Calculated properties

cubic perovskite SrRuO₃ by LDA -> spin polarisation in the vicinity of the Fermi level 11.26 %